Calculations on hole transport in Cu$_{2}$MgIn$_{2}$S$_{5}$ in Cm with r2SCAN with spin–orbit coupling (remark: The undoped crystal's own electrons and holes change the coefficient by 10 μV/K or more up to 10¹⁹ per cm³ at 600 K and up to 10¹⁹ at 900 K, and the second set's often at heavier doping and lower temperature too. Those values, of which some even have their sign reversed, hang on the gap, and on giving electrons and holes the same relaxation time. r2SCAN usually makes a gap too narrow. HSE06 gives these bands a gap of 1.26 eV) yield a Seebeck coefficient (1e+18 cm⁻³ doping, 300 K) of 548 uV/K, a Seebeck coefficient (1e+19 cm⁻³ doping, 300 K) of 350 uV/K, a Seebeck coefficient (1e+20 cm⁻³ doping, 300 K) of 156 uV/K and a Seebeck coefficient (1e+21 cm⁻³ doping, 300 K) of 34 uV/K.
With DFT-r2SCAN, we obtain for AgInW$_{2}$O$_{8}$ in C2/c (temp. 600 K) a 100 × F$_{cubic}$/F$_{harmonic}$ at classical thermal displacements of 20, a 100 × τ$_{4ph}$⁻¹/τ$_{total}$⁻¹ for heat-carrying modes of 13 and a percentage of κ$_{lat}$ carried by phonon coherences of 26.
Calculations on HgBeTe₂ in Pmc2₁, #26 with r2SCAN+rVV10 and r2SCAN yield a C$_{44}$ of 20.1 GPa, a C$_{55}$ of 19.4 GPa and a C$_{66}$ of 20.4 GPa.
With DFT-r2SCAN, we obtain for K$_{2}$Sn(OH)$_{6}$ in R-3 (temp. 300 K) a κ$_{L}$ ∥ a (within one 100 nm grain) of 1.9 W/m·K, a b-axis κ$_{ph}$ within one 100 nm crystallite of 1.9 W/m·K and a c-axis lattice thermal conductivity of a single 100 nm grain of 2.5 W/m·K.